First-principles data

According to r²SCAN+rVV10, the reaction Ge-Ge + CH3OH → Ge-OCH3 + H-Ge of one molecule with one Ge-Ge bond in amorphous-phase GeSe (lowest found in a search over such bonds) (remark: barely checked against measurements; a learned potential made the glass; probably about 0.2 eV too low, to judge by coupled cluster on molecules; a higher saddle may lie on the way) has an energy of the transition state with respect to the separated reactants (free molecule and glass) of 1.21 eV. According to r²SCAN+rVV10, the reaction Si-O + H2 → Si-H + H-O of one molecule with one Si-O bond in amorphous-phase MgSiO3 (mean over 3 typical bonds) (remark: barely checked against measurements; a learned potential made the glass; probably about 0.2 eV too low, to judge by coupled cluster on molecules; the search is unsure in glasses with a metal; at some sites a higher saddle may lie on the way) has an energy of the transition state with respect to the separated reactants (free molecule and glass) of 2.50 eV. According to rev-vdW-DF2 on r²SCAN+rVV10 geometries, the reaction Si-O + H2 → Si-H + H-O of one molecule with one Si-O bond in amorphous-phase Hf2Si2O5N2 (mean over 3 typical bonds) (remark: barely checked against measurements; a learned potential made the glass; probably about 0.2 eV too low, to judge by coupled cluster on molecules; the search is unsure in glasses with a metal; at some sites the attacked bond doesn't fully break; the search may have missed a lower form; at some sites a higher saddle may lie on the way) has an energy of the transition state with respect to the separated reactants (free molecule and glass) of 2.59 eV and an E_act with respect to the molecule's most favorable state next to the bond of 2.42 eV. According to rev-vdW-DF2 on r²SCAN+rVV10 geometries, the reaction Zr-O + HBr → Zr-Br + H-O of one molecule with one Zr-O bond in amorphous-phase ZrO2 (at one 2.18 Å bond picked as typical, with the attacked Zr bonded to 7 O, and the leaving O to 3 Zr at angles of 102° and 103° to the bond) (remark: barely checked against measurements; a learned potential made the glass; other bonds change too; probably about 0.2 eV too low, to judge by coupled cluster on molecules; the search is unsure in glasses with a metal; the attacked bond doesn't fully break) has an energy of the transition state with respect to the separated reactants (free molecule and glass) of 4.19 eV and an E_act with respect to the molecule's most favorable state next to the bond of 0.18 eV. According to rev-vdW-DF2//r²SCAN+rVV10, the etch step I(g) → I (on its neighbour Ge), with the surface's Ge-Ge parted (the first reaction of I• near the Ge-Ge back bond of (*Ge)GeI3; once the site has reacted with 2 HI) on Ge(111), with one H on each top Ge atom (1.25 nm² cell) (remark: r2SCAN+rVV10 missed its lab check on barriers; a barrierless path may exist; another bond may react more easily; its electronic state is in doubt; semilocal DFT tends to lower or remove radicals' barriers; without the halogen atom's spin-orbit coupling) has a transition state energy with respect to the separated reactants of -0.78 eV. At the r²SCAN+rVV10 level, the ligand transfer F* + Al(C2H5)3 → C2H5* + AlF(C2H5)2, which hands C2H5 to a top In atom (originally bonded to 3 O and 3 F) on fluorinated In2O3(111) surface of the bixbyite phase at a F coverage of 3.4 nm⁻² (1.78 nm² cell) (remark: this method missed its lab check on barriers; a higher saddle may lie on the way; a lower path may exist; the barrier may be largely the molecule's release from another site) shows a transition state energy with respect to the separated reactants of -0.66 eV and a reverse barrier height referenced to the adsorbed products of 2.12 eV. At the r²SCAN+rVV10 level, the reaction Ge-Se + HF → Ge-F + H-Se of one molecule with one Ge-Se bond in amorphous GeSe2 (at one 2.41 Å bond picked as typical, with the attacked Ge bonded to 4 Se, and the leaving Se to 2 Ge at an angle of 103° to the bond) (remark: barely checked against measurements; a learned potential made the glass; probably about 0.2 eV too low, to judge by coupled cluster on molecules; includes a lasting rearrangement of the glass; a higher saddle may lie on the way) shows an energy of the transition state with respect to the separated reactants (free molecule and glass) of 0.96 eV. At the rev-vdW-DF2 on r²SCAN+rVV10 geometries level, the reaction Ga-O + H2 → Ga-H + H-O of one molecule with one Ga-O bond in amorphous Ga2O3 (at one 1.92 Å bond picked as typical, with the attacked Ga bonded to 5 O, and the leaving O to 3 Ga at angles of 113° and 115° to the bond) (remark: barely checked against measurements; a learned potential made the glass; probably about 0.2 eV too low, to judge by coupled cluster on molecules; the search is unsure in glasses with a metal; reducing the cations instead may be far more favourable; a higher saddle may lie on the way) shows an energy of the transition state with respect to the separated reactants (free molecule and glass) of 2.24 eV and an E_act with respect to the molecule's most favorable state next to the bond of 1.52 eV.